DFT results

Compound	Space group	System	Method	Remark	Result
VTaNbN3	P3m1	12 GPa	r2SCAN meta-GGA	-	ΔV/V_0 -3.384 %
HfMo6P4	P-6m2	3 GPa	HSEsol	-	V/N 14.1 Å³ per atom
HfO2	P42/nmc	+0.8% uniaxial strain along [110]	GLLB-SC	-	effective mass of electrons 0.99 m₀
Ta5Ni	Cmmm	-	PET-OMat-S (machine-learned potential)	-	G_H 56.55 GPa; VRH Young's modulus 154.7 GPa; energy relative to the P4/mmm phase 9.81 meV/atom; Poisson's ratio (Voigt–Reuss–Hill average) 0.367; polycrystalline longitudinal elastic wave velocity v_l 4.152 km/s; transverse elastic wave velocity in the polycrystal 1.901 km/s
orthorhombic CsPbBr3	Pnma	-	HSE06 hybrid DFT	-	computed bandgap energy 3.75 eV
Mg3PdAu5Zn3	Imm2	uniaxially strained by +1.5% along [100], zero transverse strain	DFT (PBEsol)	-	DOS within ~0.4 eV of E_F 0.263 states/eV per atom; total energy per atom referenced to zero strain 2.076 meV/atom; axial stress under uniaxial loading (tensile positive) 2.590 GPa
TiNi6Ga	P4/mmm	-	r2SCAN meta-GGA	-	enthalpy of formation -0.38 eV per atom
MnTiSb2	P-3m1	-	AM05	-	computed bandgap energy 0.00 eV
V6AlSn	P3	-	HSEsol	doubtful: it includes the strain energy of another functional's geometry	energy relative to the Pm-3 ordering -38.43 meV/atom
CsAgC2	P42/mmc	-	r2SCAN meta-GGA	-	incompressibility 24 GPa
Ag7Al	Fmmm	+3% shear strain between [010] and [100]	SG4	-	DOS within ~0.2 eV of E_F 0.288 states/eV per atom
InGeS3	C2/m	1 GPa	HSE06+D3(BJ)	-	computed lowest direct bandgap 1.772 eV
V5Al2C3	R-3m	-	DFT (PBEsol)	-	incompressibility 199 GPa
ordered Cs0.75Na0.25Te	Immm	uniaxially strained by +1.6% along [001], zero transverse strain	r2SCAN meta-GGA	-	total energy per atom referenced to zero strain 0.985 meV/atom; axial stress under uniaxial loading (tensile positive) 0.434 GPa
ErSnO	P4/nmm	-	MACE-MPA-0 (machine-learned potential)	-	V/N 20.4 Å³ per atom
W2NbS6	P-6m2	-	HSE06+D3(BJ)	-	DOS within ~0.2 eV of E_F 0.242 states/eV per atom